{"formula": "Cu₂PbSe₂Te", "sg": "Imm2, No. 44", "xc": "PET-OMat-S (machine-learned potential)", "lowest optical phonon at the zone centre (negative if imaginary) [cm⁻¹]": 33.66}
{"formula": "Si₂₄H₅₆BiI₉N₄", "sg": "P1̄, No. 2", "xc": "PBEsol", "lowest optical phonon at the zone centre (negative if imaginary) [cm⁻¹]": 12.11}